First-principles data

[r²SCAN] Ru7V (Fm-3m): density = 11.66 g/cm³, mean distance to the nearest neighbour = 2.673 Å, lattice constant a = 7.560 Å, mean distance from the Ru site to its 12 nearest neighbours = 2.673 Å
[GGA-PBEsol] Bi2Cu3K2Rb (R-3m): elastic Debye temperature = 153.8 K
[HSE06] GaCo2Ge (Fm-3m) (remark: doubtful: it includes the strain energy of another functional's geometry): energy of formation = -0.10 eV per atom
[HSE12s] PdPt4LiSb (P4/mmm): theoretical band gap = 0.00 eV
[r²SCAN] Cu2AuFrS2 (C2/m): elastic Debye temperature = 122.7 K
[PET-OMat-S (machine-learned potential)] CdCoFe (P3m1): lowest optical phonon at the zone centre (negative if imaginary) = 77.74 cm⁻¹
[vdW-DF2] AlPt2Mn (Cmmm) (remark: not the ground state): net moment = 1.03 μB per atom
[GGA-PBEsol] CaNiCl4 (I4/mcm) (remark: doubtful: the gap is so narrow that the bands may be crossed or inverted): theoretical smallest direct gap = 0.145 eV
[r²SCAN] AlCu4 (P213), (001) plane strained biaxially by +3%, remaining dimensions unchanged: reflectance at 589 nm = 67.42 %, refractive index at 589 nm = 2.427, extinction coefficient at 589 nm = 4.249, refractive index at 193 nm = 1.080, extinction coefficient at 193 nm = 1.748
[r²SCAN] Hg2ZnSeTe2 (P3m1), at 2 GPa: lattice constant a = 4.369 Å, lattice constant c = 10.87 Å, density = 7.401 g/cm³, mean distance to the nearest neighbour = 2.657 Å, shortest distance from Hg to its first shell of neighbours = 2.634 Å, longest distance from Hg to its first shell of neighbours = 2.769 Å
[PET-MAD-S 1.6 (machine-learned potential)] TiW3C2Ge2 (P3m1): energy of formation = -0.17 eV per atom
[r2SCAN+D3(BJ)] krypton (Fm-3m), under 4 GPa pressure: bulk modulus = 24 GPa [lab value: Kr (fcc, Fm-3m) at ambient pressure: bulk modulus 3.5 GPa (0 K, adiabatic)]
[r²SCAN] VB3 (R-3m), uniaxial [1-100] strain of -1.6%: density of states within about 0.2 eV of the Fermi level = 0.146 states/eV per atom, energy relative to the unstrained cell = 3.555 meV/atom, uniaxial stress, positive in tension = -9.228 GPa
[PET-OMat-S (machine-learned potential)] Bi5As4Se (Immm): volume = 27.8 Å³ per atom
[GGA-PBEsol] V6NiBi2 (P-62m): bulk modulus = 138 GPa
[r2SCAN+D3(BJ)] AlAuBrI3 (P1) (remark: doubtful: this method may have relaxed the cell to another structure than the given one): mean electron mass = 0.37 electron masses
[MACE-MPA-0 (machine-learned potential)] CuMn3 (Pmmn), uniaxial [001] strain of -1.5%: volume = 11.8 Å³ per atom
[SCAN0] CH4N2Se (P21/c): theoretical smallest direct gap = 5.755 eV
[SevenNet-l3i5 (machine-learned potential)] Ag4Cu5 (I4/m): volume = 14.7 Å³ per atom
[TASK] Pb2Cr (P6222): net moment = 1.56 μB per atom
[r²SCAN] AlIr4Nb (F-43m): volume = 15.8 Å³ per atom
[MACE-MPA-0 (machine-learned potential)] NbGaSr2O6 (I4/m): energy of formation = -2.80 eV per atom
[GGA-PBEsol] WNbTi2C3 (Cm), +2.4% isotropic strain within the (001) plane (remark: doubtful: the average over energy may be far from the value at the Fermi level itself, and can even change the other way): density of states within about 0.2 eV of the Fermi level = 0.404 states/eV per atom
[GGA-PBEsol] CuCo9WNb (R3m): volume = 11.2 Å³ per atom